With HSE06, we obtain for V_In near the HfO2/In-terminated InAs(001) interface (6.7 Å into the InAs from interface 2, the lower cation-terminated (001) face of InAs against HfO2, at a site bonded to 4 As) (remark: one site in one model; the defect moves or rebonds away from this site) a total spin moment in charge state 0 of 1 Bohr magnetons, a minimum As–As distance across the vacancy (q = 0) of 2.48 angstrom and a largest Hirshfeld atomic magnetic moment, on In, in charge state 0 of 0.20 Bohr magnetons.
Calculations on a Mg–vacancy defect pair (MgGa–VGa) in β-gallium oxide (4-fold O-coordinated Ga site (mean distance 1.84 Å) and 6-fold O-coordinated Ga site (mean distance 2.00 Å), total magnetic moment 2 μB for q = -2 and 1 μB for q = -3, metastable configuration for q = -2) with HSE06 (remark: the pair isn't bound at some charges; an unsure charge correction; its two charges lie on unlike sites) yield a ΔQ (-2/-3) of 2.83 amu^½ Å and a maximum ionic displacement between the -2 and -3 charge states of 0.17 angstrom.
Calculations on N-on-O substitutional defect near the amorphous Al2O3/amorphous InGaZnO4 heterointerface (site with 2 In and 2 Zn neighbors in amorphous InGaZnO4, 1.8 Å away from interface 2) with HSE06 (remark: one site in one model; one charge is only metastable; the glass itself may hold the carrier; includes a wider rearrangement of the stack; not converged with the cell's size; an unsure charge correction; this method missed its lab check) yield a thermodynamic transition level ε(+3/+2) relative to the valence band maximum of amorphous Al2O3 of 3.09 eV and an Ec − E(+3/+2), amorphous Al2O3 of 2.34 eV.
With HSE06 + one-dimensional multiphonon theory, we obtain for Au at the In position (AuIn) in bixbyite indium oxide (In site with 6 O ligands, mean bond length 2.18 Å, net spin moment 1 μB when the charge is +1 and 0 μB when it is 0, metastable geometry at charge 0) (remark: one charge is never the lowest (negative U); other routes probably dominate; such values missed their lab check badly, and real capture can be far faster) a direct NMP electron capture cross section, 300 K, charge state +1 of 2.4e-15 cm², a direct NMP electron capture cross section, 150 K, charge state +1 of 5.3e-15 cm², a direct NMP electron capture cross section, 450 K, charge state +1 of 1.5e-15 cm², a Cn (300 K, direct multiphonon capture, defect charge q = +1 before capture) of 6.1e-08 cm³/s and a thermal activation energy of σn near 300 K, electron capture at q = +1 of -0.03 eV.
With HSE06-D3(BJ) on r²SCAN+rVV10 geometries, we obtain for a bilayer of GaSe-type GaInSe2 (Se-In-Ga-Se from the bottom) on GaSe-type GaInSe2 (Se-Ga-In-Se from the bottom) midway between AbbA BccB and AbbA CaaC stacking (stacking listed bottom to top, anions in uppercase) (remark: not checked against measurements; sensitive to the layer spacing, which this method didn't relax) a relative energy with respect to AbbA BccB stacking of 22.54 meV per unit cell.
Calculations on the CoSi2(001)/Pca2_1-Hf0.5Zr0.5O2(001)/CoSi2(001) junction in short circuit with Si termination of both electrodes (8 cation planes thick, ordered alloy, fluorite-type CoSi2 strained to fit the film, abrupt single-domain model, polarization counted from cubic fluorite, with 1/2 F added for each outermost cation at its top interface, polarized toward the top interface) with PBEsol on r²SCAN+rVV10 geometries (remark: the same calculation in HSE06 missed its lab check; the electrode is strained by up to 5.1%) yield an n-type SBH (polarization away from the interface) of 1.27 eV, an n-type Schottky barrier with polarisation pointing towards the interface of 1.28 eV, a hole barrier Φh at the interface with negative bound polarization charge of 2.75 eV and a Schottky barrier for holes ΦBp (P toward the contact) of 2.74 eV.
Calculations on a zero-bias junction of w-Al0.67Sc0.33N(0001) with Ti-terminated TiN(111) on both sides (8 cation planes thick, ordered alloy with zigzag chains of the rarer cation, rock-salt TiN strained to fit the film, abrupt single-domain model, polarized from bottom to top, with one added N atom in the layer of cation plane 7 from the bottom, one per 55 Å², neutral cell, planes counted from the interface that the polarization points away from) with r²SCAN+rVV10 (remark: not checked against measurements; the electrode is strained by up to 5.6%; the defect may be spread over several sites) yield a layer-averaged cation Bader charge (cation layer 7) of 2.22 e and a layer-averaged cation Bader charge (cation layer 8) of 1.71 e.
Calculations on an ordered monolayer of the amine C6H7N (R-NH2 → RNH2*, R = phenyl) on bare ZrN(100) (3.82 molecules per nm², 2 per cell) with rev-vdW-DF2 (remark: not checked against measurements) yield an energy of reaction per attached molecule starting from the unfunctionalised substrate and the gas (negative if downhill) of -1.21 eV, a reaction energy per unit area relative to the uncoated surface and gas-phase molecules (negative = favorable) of -4.6 eV/nm² and a bare-surface work function Φ0 of 2.73 eV.
With r2SCAN, we obtain for an O atom (neighbours In at 2.19 Å (which has 5 O), In at 2.25 Å (5 O), In at 2.29 Å (5 O), In at 2.32 Å (6 O); 1.68 Å from the defect) at an O vacancy (charge +2; the missing O was bonded to 4 In; nearest metals In at 2.0 Å, In at 2.3 Å, In at 2.5 Å, In at 2.6 Å and In at 3.1 Å) in amorphous In-Ga-Zn oxide (In:Ga:Zn = 4:1:1) (remark: not checked against measurements; a learned potential made the glass; includes a lasting rearrangement of the glass; without the cell's charged background, about 0.2 eV higher per unit of positive charge; with the core hole its sign may differ) an initial-state O 1s binding energy relative to the average for oxygen in the defect-free film of 0.55 eV and an initial-state ΔBE(O 1s) vs. the same atom without the defect of 0.72 eV.
With r²SCAN with half a core hole, we obtain for the mean spectrum of 8 random O atoms in amorphous In-Ga-Zn oxide (In:Ga:Zn = 2:3:1) (defect-free, quenched sample 1, 1 eV broadening, energy scale calibrated to ZnO's measured peak) (remark: not checked against measurements; a learned potential made the glass) an O K-edge XAS peak cross-section (1st of 2 peaks) of 1.03 Mb and an oxygen K-edge photoabsorption cross section at peak 2 of 2 of 0.97 Mb.
Calculations on an O atom (bonded to 2 In and 1 Ga; 3.47 Å from the defect) at an O vacancy holding one H (charge +1; as H on metal; the missing O was bonded to 1 In, 1 Ga and 1 Zn; nearest metals Ga at 1.7 Å, In at 2.3 Å, Zn at 2.4 Å, In at 3.3 Å and Zn at 3.3 Å) in amorphous phase of In-Ga-Zn-O with 2:1:2 cation stoichiometry with r2SCAN (remark: not checked against measurements; a learned potential made the glass; without the cell's charged background, about 0.2 eV higher per unit of positive charge; with the core hole its sign may differ) yield an initial-state O 1s binding energy relative to the average for oxygen in the defect-free film of 0.57 eV and an initial-state ΔBE(O 1s) vs. the same atom without the defect of 0.23 eV.
With r2SCAN, we obtain for N on C's site with added H near the interface of nitrided SiO2 on the polar faces of 4H-SiC (6.4 Å into the 4H-SiC from interface 1, the Si face, (0001), of 4H-SiC against nitrided SiO2) (remark: one site in one model; the passivant doesn't stay bonded at the defect; not checked against measurements) an energy gain on capture of a free H atom (positive if bound) without change of the charge state +1 of -0.52 eV.
With r²SCAN+rVV10, we obtain for the band of the rock of CH3 bonded to N (the 3rd highest in wavenumber of 4 such; 2 modes per cell) at the reacting site after the step O-H* + SiMe2(NMe2)2 → O-SiMe(NMe2)2* + CH4 on α-cristobalite SiO2(101) with 4.9 single silanols per nm² (1.6 nm² cell) (remark: such values missed their lab check in r2SCAN+rVV10; the product may have lower forms) a harmonic wavenumber of the lowest mode in the band of 1165 cm-1 and a maximum harmonic wavenumber among the band's modes of 1175 cm-1.
Calculations on a neutral Pb atom on Si's site in H-covered Si(001)-2×1, strained by +1.5% in its plane (2.44 nm² cell) with r²SCAN+rVV10 yield an average Pb–host bond length for Pb in the sixth atomic layer of 2.59 angstrom and a mean host–Pb bond length for substitutional Pb in the ninth atomic layer of 2.59 angstrom.
Calculations on the reaction Rh(CH2CHCH2)(CO)2* + O* → Rh(CH2CHCH2)(CO)* + CO2* on the Rh(100) surface with harmonic transition-state theory on RPBE//rev-vdW-DF2 (remark: the saddle is only one stage's, and another may be higher; DFT didn't follow the whole path) yield a log10 of the forward rate constant in site⁻¹ s⁻¹ at 200 °C and unit coverages of 1.0, a log10 of the forward rate constant in site⁻¹ s⁻¹ at 300 °C and unit coverages of 3.0, a log10 of the forward rate constant in site⁻¹ s⁻¹ at 400 °C and unit coverages of 4.4 and a log10 of the reverse rate coefficient in s⁻¹ per surface site at 300 °C, for unit coverages of the reacting species of 7.9.
With ωB97M-V//ωB97X-D3(BJ), we obtain for the pre-reactive complex for the protonolysis reaction Pt(CH3)F(CO)2 + HF → PtF2(CO)2 + CH4 in the gas phase (S = 0) (remark: not checked against measurements) a H(298 K) − ΣH(free reactants, 298 K) of -50.4 kJ/mol.
Calculations on 2H-MoTe2 (P63/mmc) with V on 4.17% of the Mo sites (5.4×10²⁰ cm⁻³) (bulk layered crystal, periodic array of neutral dopants, at the undoped r2SCAN+rVV10 lattice, no spin-orbit coupling) with TASK on r²SCAN+rVV10 geometries (remark: not checked against measurements) yield a K conduction valley energy referenced to the CBM in the undoped host of 0.027 eV, a Δ energy of the K conduction valley above the CBM, doped vs. undoped of -0.004 eV, a depth of the K hole valley below the top of the valence band in the undoped host of 0.038 eV and a doped-minus-undoped depth of the valence valley at K below the valence band edge of -0.028 eV.
With HSE06, we obtain for a vacancy–H defect pair (V_B–H_i) in c-boron nitride (charge -1, spin 1/2, about Cs symmetry, nucleus: B with 4 N at 1.49 to 1.60 Å, 3.06 Å from the atom with the most spin, mean of 2 alike) a CQ(¹¹B) of -1.10 MHz, a nuclear quadrupole coupling asymmetry η of 0.11, a ∫(ρ↑ − ρ↓) dV over the atom's Voronoi cell of -0.002 electrons, a s-orbital spin population in the atom's PAW sphere of -0.001 electrons and a spin-up minus spin-down p occupation in the atom's PAW sphere of -0.002 electrons.
With r²SCAN+rVV10//rev-vdW-DF2, we obtain for Zr(MeCp)(CH3) adsorbed on Al-terminated D023-ZrAl3(110) (remark: the same calculation in rev-vdW-DF2 missed its lab check) a formation energy, ΔE_form, using solid Zr, CH4 gas and H2 gas as references of 4.79 eV.
With r2SCAN, we obtain for GaSb in F-43m (in uniaxial strain normal to (110), lateral lattice held) a dilatation at 18% applied strain in tension of 18.0 %, a dilatation at 21% applied strain in tension of 21.0 %, a dilatation at 24% applied strain in tension of 24.0 %, a dilatation at 27% applied strain in tension of 27.0 % and a dilatation at 30% applied strain in tension of 30.0 %.
With ωB97M-V/C-PCM//B3LYP-D4, we obtain for the aqueous cleavage of the Ti-N bond of Ti(NH2)3-NHTi(NH2)3 (a cluster model of a nitrogen-rich nitride of Ti) by HF with H3O⁺ (via initial addition of the incoming ligand to the metal, 1 M etchant as a preformed complex, 3 added explicit waters) (remark: this method missed its lab check; includes the metal's uptake of water; the metal may hold too few waters; forms with a further bridge, which can be much lower, were left out) a G_rel of the intermediate after coordination of a new non-water ligand to the metal and before bond cleavage (25 °C, reference: separated reactants) of -576.1 kJ/mol and a ΔG of TS2 vs. separated reactants (Ti–N cleavage, 25 °C) of -524.5 kJ/mol.
With r²SCAN on HSE06 geometries, we obtain for a P–Y defect pair (PSi–YZr) in zirconium silicate in I4_1/amd (charge +1, spin 1/2, about Cs symmetry, nucleus: Si with 4 O at 1.59 to 1.69 Å, 1.69 Å from the atom with the most spin) a ∫(ρ↑ − ρ↓) dV over the atom's Voronoi cell of -0.013 electrons.
Calculations on Bi on Al's site in cubic AlSb with HSE06 (remark: spin-orbit coupling matters here, and is left out; a charge may not be stable) yield a (2+/+) double donor level above the valence band of 0.19 eV and a (2+/+) double donor level below the conduction band of 1.57 eV.
Calculations on an In atom (bonded to 5 O; to 6 O without the defect; 2.55 Å from the defect) at an O vacancy (charge +2; the missing O was bonded to 2 In and 2 Zn; nearest metals Zn at 2.2 Å, In at 2.5 Å, In at 2.6 Å, Zn at 2.7 Å and Zn at 3.1 Å) in amorphous In-Zn oxide (In:Zn = 1:2) with LAK on r²SCAN geometries (remark: such values missed their lab check, which had only other elements; a learned potential made the glass) yield a quadrupole coupling constant C_Q of ¹¹⁵In of -251 MHz.